DFT results

According to r²SCAN, an In atom (bonded to 6 O; 2.91 Å from the defect) at interstitial H (charge +1; as a hydroxyl; nearest metals Ga at 2.4 Å, Zn at 2.5 Å, In at 2.9 Å, Zn at 2.9 Å and Zn at 3.0 Å) in low-density amorphous InGaZnO₄ (5.24 g/cm³) (remark: not checked against measurements; a learned potential made the glass; includes a lasting rearrangement of the glass; without the cell's charged background, about 0.2 eV higher per unit of positive charge; with the core hole its sign may differ) has an initial-state In 1s binding-energy shift (relative to its element's mean in the defect-free film) of 0.45 eV and an initial-state In 1s binding-energy shift (relative to the same atom without the defect) of 0.28 eV.